DFT results

Task: estimate the AM05 result for a (10-10) film of La3In2Ge (about 9 Å thick (on the ordered crystal's own axes), with Mg for the outermost In).
Answer: work function 2.54 eV

Q: What does r²SCAN give for the (110) surface of V3W in Fm-3m (10.6 Å film)?
A: The work function is 4.85 eV.

Q: What does MS0 give for orthorhombic ordered Mg0.6Zn0.4(100) in Immm (slab thickness = 6.6 Å)?
A: The work function is 3.92 eV.

Task: estimate the HSE06 result for monoclinic Sc-Pd-Zn compound Sc2PdZn6(110) in C2/m (slab thickness = 9.5 Å).
Answer: work function 3.47 eV

Task: estimate the r²SCAN result for orthorhombic niobium vanadium carbide NbVC(100) in Pnma (slab thickness = 15.7 Å).
Answer: work function 3.37 eV

Task: estimate the r²SCAN+D3(BJ) result for rhombohedral Y4SeS2(10-11) in R-3m (slab thickness = 6.6 Å).
Answer: work function 3.42 eV

Q: What does LDA give for the (100) surface of SnGe7C2 in I-4m2 (3.7 Å film) (remark: doubtful)?
A: The work function is 4.21 eV.

Task: estimate the PBEsol result for the (100) surface of NbPd in C2/m (9.1 Å film).
Answer: work function 4.50 eV